DFT results

Q: What does AMSET (on r2SCAN's bands) give for cubic perovskite BaSnO<sub>3</sub> (wavelength: 266, thickness: 1000, diameter: 30, bias: 2, gap: G0W0, bands: semilocal)?
A: The mobility of electrons in the photodiode is 195.0 cm²/(V s) and the mobility of holes in the photodiode is 6.1 cm²/(V s).

Task: estimate the r²SCAN result for Ba4SrBi3O12 (space group Im-3m).
Answer: bulk modulus 111 GPa

Task: estimate the r²SCAN result for Ti<sub>6</sub>Sn<sub>2</sub>Si (space group P-62m, hexagonal).
Answer: energy of formation -0.51 eV per atom

Q: What does r²SCAN give for Zn<sub>2</sub>TlSb<sub>2</sub> (space group I4cm, tetragonal)?
A: The computed band gap is 0.00 eV.